crystal  space group  system  theory  remark  result
a-InGaZnO₄ obtained at a quenching rate of 3 K ps⁻¹  -  metal atom (of those within 4 Å) whose 1s level changes most at interstitial H (charge +1)  LAK on r2SCAN geometries  such values missed their lab check; a learned potential made the glass; some sites include a lasting rearrangement of the glass  size of the quadrupole coupling C_Q of ⁷¹Ga (mean over 8 sites where that is Ga) 17.7 MHz; size of the quadrupole coupling C_Q of ⁷¹Ga (lowest of 8 sites where that is Ga) 3.3 MHz; size of the quadrupole coupling C_Q of ⁷¹Ga (highest of 8 sites where that is Ga) 33.8 MHz; scatter (1σ) of the size of the quadrupole coupling C_Q of ⁷¹Ga (over 8 sites where that is Ga) 10.1 MHz
zinc blende InP  No. 216  As atom occupying an In lattice site, net spin 1 μB at charge +1 and 0 μB at charge 0  DD-r2SCAN  -  mass-weighted displacement ΔQ between the charge states (+1/0) 1.67 amu^½ Å; largest displacement of an atom between the charge states (+1/0) 0.08 Å
complex of Ni_W and a nearby H adatom in unsupported monolayer 2H-WS₂  -  -  HSE  such sites, shapes and spins missed their lab check  Bader charge of the Ni atom (charge 0) 0.62 e; distance from the H atom to its nearest neighbour, S (charge 0) 1.35 Å; height of the H atom above the sheet's outer atomic plane (charge 0) 1.11 Å; Bader charge of the H atom (charge 0) 0.01 e; distance from the Ni atom to its nearest neighbour, S (charge -1) 2.20 Å; Bader charge of the Ni atom (charge -1) 0.53 e
beta-Si₃N₄  -  Hg atom occupying a Si lattice site, charge -3, spin 1/2, about Cs symmetry, nucleus: N with 2 Si at 1.64 Å and 1 Hg at 2.42 Å, 2.42 Å from the atom with the most spin, mean of 2 alike  HSE  this charge is never the stable one  principal ¹⁴N hyperfine value (smallest in size) 2.67 MHz; principal ¹⁴N hyperfine value (middle in size) 2.75 MHz; principal ¹⁴N hyperfine value (largest in size) 8.38 MHz; core-polarization part of the isotropic ¹⁴N hyperfine coupling -1.71 MHz
molybdenite (MoS₂)  No. 194  Re atom occupying a Mo lattice site adjacent to a missing S atom, 2H polytype, at the measured lattice, charge +1, atom: S with 1 Re at 2.37 Å and 2 Mo at 2.40 to 2.41 Å, 2.4 Å from the defect  PBEsol ΔSCF on r2SCAN geometries  such values missed their lab check, which had only other elements; less sure, as charge may have moved towards the hole  core-level S 2p binding-energy shift (relative to the perfect crystal) 0.64 eV
non-crystalline Ga-Zn oxide of metal composition Ga:Zn = 2:1  -  O atom (bonded to 2 Ga and 1 Zn; 3.19 Å from the defect) at an O vacancy (charge +2; the missing O was bonded to 2 Ga and 1 Zn; nearest metals Ga at 2.0 Å, Ga at 2.3 Å, Zn at 2.5 Å, Ga at 3.1 Å and Ga at 3.4 Å)  HSE06 on r2SCAN geometries  such values missed their lab check; a learned potential made the glass; includes a lasting rearrangement of the glass  quadrupole coupling C_Q of ¹⁷O 4.61 MHz
SiO₂(101) (α-cristobalite, 4.9 single silanols/nm²)  -  band of the O-H stretch of weakly hydrogen-bonded OH bonded to Si and Y (one mode per cell) at the reacting site after the step Y-O-H* + HfCl4 → Y-O-HfCl3* + HCl (earlier: YCp3 binds at O-H and loses Cp as CpH, then H2O replaces the grafted group's Cp with OH, releasing CpH (twice)), 1.6 nm² cell  r2SCAN+rVV10  not checked against measurements; one OH had gained or lost an atom beforehand, which the equation doesn't show; the product may have lower forms  infrared intensity (per cell, field normal to the surface) 180 km/mol
B in a subsurface interstitial site below the Si-terminated (10-11) face of MoSi₂ in its hexagonal form  -  1.4 B atoms/nm², most stable site 2.15 to 4.3 Å deep  rev-vdW-DF2  -  height of B above the clean surface's top atoms -3.37 Å; distance from B to the nearest Si 1.98 Å; distance from B to the nearest Mo 2.42 Å; Bader charge of B -1.80 e
PdSi  No. 62  suspended (100)-oriented film, 0.56 nm in thickness,, 8 atomic layers, both faces Si-terminated and cut 0.97 Å above the next Pd layer  PBEsol on rescaled r2SCAN geometries  -  density of states at the Fermi level 0.500 states/(eV atom)
wz-ZnS with a cation-site Mg concentration of 50%  -  stress-free, one quasi-random Zn24Mg24S48 cell, uniform polarization reversal through the layered hexagonal structure  GGA-PBEsol  -  spontaneous polarization (half the charge switched along c) 59.5 μC/cm²
Ga dangling bond with As, As, O back bonds plus an extra Br, near the interface of Al₂O₃ and cation-terminated In₀.₅Ga₀.₅As(001)  -  0.4 Å into the In0.5Ga0.5As from interface 1, the upper cation-terminated (001) face of In0.5Ga0.5As against Al2O3  HSE  one site in one model  net spin moment (charge state 0) 0.00 μB; length of the Br atom's shortest bond, to Ga (charge state 0) 2.430 Å; intrinsic atomic orbital (IAO) charge of the Br atom (charge state 0) -0.15 e
a shorted capacitor of wurtzite Al0.67Sc0.33N (0001) between Pt(111) electrodes  -  8 cation planes thick, ordered alloy with zigzag chains of the rarer cation, fcc Pt strained to fit the film, abrupt single-domain model, with W in place of the metal of the electrode's first plane at its top interface, polarized away from the top interface  RPBE on r2SCAN+rVV10 geometries  the same calculation in HSE06 missed its lab check  electron barrier (interface that the polarization points away from) 0.58 eV; electron barrier (interface that the polarization points toward) 2.05 eV; hole barrier (interface that the polarization points away from) 2.49 eV; hole barrier (interface that the polarization points toward) 1.02 eV